First-principles data

- AlC$_2$SnTi$_4$(11$\bar{2}$0) slab [P$\bar{6}$m2, #187], 7.7 Å thick film: HSE06 mean density of states in a window of roughly ±0.2 eV centred on E$_F$ 0.434 states/eV per atom
- AgBiIn(110) slab [F$\bar{4}$3m, #216], 9.6 Å thick film: HSE06 (remark: doubtful) mean density of states in a window of roughly ±0.2 eV centred on E$_F$ 0.458 states/eV per atom
- Ba3Sr2CaPd3Ag3 [C2]: r²SCAN mean density of states in a window of roughly ±0.4 eV centred on E$_F$ 0.483 states/eV per atom, Hill shear modulus 15.40 GPa, modulus of elasticity (Hill average) 39.97 GPa, enthalpy of mixing ΔH$_{mix}$ from the Amm2 end members BaSrPdAg and BaCaPdAg 1.186 meV atom⁻¹, Poisson's ratio ν$_H$ in the Hill approximation 0.297, longitudinal acoustic velocity (polycrystalline average) 3.047 km s⁻¹
- YInO3 [Pnma], (001) surface, 10.9 Å film: SG4 electron affinity χ 3.46 eV